DFT results

Calculations on AlNiRhTi [F-43m] with DFT-r2SCAN yield a bulk modulus B_0 of 195 GPa.
Calculations on Pr2MgIrO6 [P21/c] with DFT-r2SCAN yield a bulk modulus B_0 of 168 GPa.
With DFT-r2SCAN, we obtain for C2Sc9Sn3 [P-3m1] a bulk modulus B_0 of 89 GPa.
With DFT-r2SCAN, we obtain for ordered Y3PtSe1.5S0.5 [C2/m] a bulk modulus B_0 of 75 GPa.
Calculations on C13H12N2O [P-1] with r2SCAN+rVV10 yield a bulk modulus B_0 of 14 GPa.
With DFT-r2SCAN, we obtain for Y3MgAu4 [R-3m] a bulk modulus B_0 of 87 GPa.
Calculations on GaRhY4 [C2/c] with DFT-r2SCAN yield a bulk modulus B_0 of 53 GPa.
With r2SCAN+rVV10, we obtain for C12H8FN3 [P-1] a bulk modulus B_0 of 14 GPa.
Calculations on La2AuTe [Cmcm] with r2SCAN+rVV10 yield a bulk modulus B_0 of 65 GPa.
Calculations on ScGeMoO6 [P42nm] with r2SCAN+U yield a bulk modulus B_0 of 233 GPa.
With DFT-r2SCAN, we obtain for B2LaNiRu [I-4m2] a bulk modulus B_0 of 133 GPa.
Calculations on B2Ca3GaNi6 [R-3m] with DFT-r2SCAN yield a bulk modulus B_0 of 109 GPa.
Calculations on SrSeO4 [Cmce] with DFT-r2SCAN yield a bulk modulus B_0 of 59 GPa.
Calculations on Ag2Au3Sb [Cmmm] with DFT-r2SCAN yield a bulk modulus B_0 of 110 GPa.
Calculations on CrCuSe3Sr [P21/m] with DFT-r2SCAN yield a bulk modulus B_0 of 56 GPa.
Calculations on Ba6Ge2NF [Fm-3m] with r2SCAN+rVV10 yield a bulk modulus B_0 of 38 GPa.